DFT results

formula & space group & method & ΔE$_{f}$ [eV/atom] & measured \\
\hline
molybdenum disulfide (MoS$_{2}$) & P6$_{3}$/mmc & r2SCAN & -1.0 & formation enthalpy -275 kJ/mol, or -0.95 eV/atom (298 K) \\